DFT results

With r2SCAN+rVV10 with HSE06 band edges, we obtain for the point defect H_i in chalcopyrite InAgSe2 (space group I-42d) (in the growth regime where the defect forms most readily) a formation energy with Fermi level in mid gap of 1.25 eV. With HSE06, we obtain for the CaRbBr3 (010) surface (space group Pnma) (terminated by half a plane of RbBr over Br, from the bulk band edges) an electron affinity of 1.17 eV. Calculations on the (010) surface of NiAu2F8 (space group P21/c) (ending in F over AuF2 (out of AuF3), F (out of AuF3) and Ni, from the bulk band edges) with r2SCAN+U yield an electron affinity of 6.94 eV. With r2SCAN+rVV10, we obtain for the GaBiY2S6 (20-1) surface (space group P2_1/m) (terminated by S over Bi) an outer atoms move out from slab middle (S) of 0.33 Å. With r2SCAN+rVV10, we obtain for PtMgSr2 (space group R3m) a nearest neighbours (Mg–Pt) of 2.61 Å, a nearest neighbours (Sr–Pt) of 3.32 Å and a nearest neighbours (Sr–Mg) of 3.34 Å. With r²SCAN, we obtain for NiZr2P (space group P2_1/m) a volume of 16.7 Å³ per atom. Calculations on the M-type TaLuO4 (110) surface (space group C2/c) (terminated by LuO over O) with r²SCAN yield a surface energy of 1.24 J/m². With r²SCAN, we obtain for the Sn3Zr5S (10-10) surface (space group P6_3/mcm) (terminated by Sn over Zr) a surface energy of 1.67 J/m². Calculations on the point defect Ta_Zr in ZrS2 (space group P6_3mc) (in the growth regime where the defect forms most readily) with r2SCAN+rVV10 with HSE06 band edges (remark: further charges may be stable) yield a formation energy with Fermi level in mid gap of 0.12 eV. Calculations on the ordered Ga0.5Al0.5Sb0.5As0.5 (11-20) surface (space group R3m) (terminated by GaAlSbAs over GaAlSbAs) with r2SCAN+rVV10 yield a tensile surface stress averaged over directions of 0.8 N/m. With r2SCAN with HSE06 band edges, we obtain for the point defect Na_i in PdNa2O2 (space group Immm) (in the growth regime where the defect forms most readily) (remark: further charges may be stable) a formation energy with Fermi level in mid gap of 2.21 eV. Calculations on the UAgCsTe3 (010) surface (space group Cmcm) (terminated by half a plane of Cs over 2 Te) with r2SCAN+rVV10 yield a surface energy of 0.31 J/m².